orthorhombic HfGe (space group No. 63) by rSCAN (remark: doubtful: it includes the strain energy of another functional's geometry) -> E_f -0.58 eV per atom
cubic ZrMg₂O₄ (space group No. 227) by DFT-PBE -> static dielectric constant κ 10.1
HfSnO4 (space group P-4m2) by PET-OMAD-S (machine-learned potential) (remark: without LO-TO splitting) -> ω_max(Γ) 678 cm^-1
monoclinic ordered Mg₀.₂₅Zn₀.₇₅O (space group No. 8), +2.4% (100) biaxial strain by DFT (LDA) (remark: doubtful: it includes the strain energy of another functional's geometry) -> strain energy Es 15.56 meV per atom
CoPtPdMn (space group Pmmm), -2.4% uniaxial strain along [010] by DFT-PBE -> first-shell Co bond distance (max.) 2.717 Å, mean ε_trans 0.933 %
trigonal GeSi₅ (space group No. 156), lattice parameters set to SnSi₅ values by DFT-PBEsol -> nearest-neighbor distance averaged over all atoms 2.424 Å, average Ge-site bond length (4 nearest neighbors) 2.454 Å
Ti2SiGe (space group Pmmm) by DFT-PBE -> cell length a 3.666 Å, b lattice parameter 3.791 Å, cell parameter along the c axis 4.447 Å, mass density 5.279 g/cm3, nearest-neighbor distance averaged over all atoms 2.637 Å, shortest Si nearest-neighbour distance 2.637 Å
HfCrN2 (space group P-3m1) by PET-OMat-S (machine-learned potential) (remark: without LO-TO splitting) -> ω_max(Γ) 516 cm^-1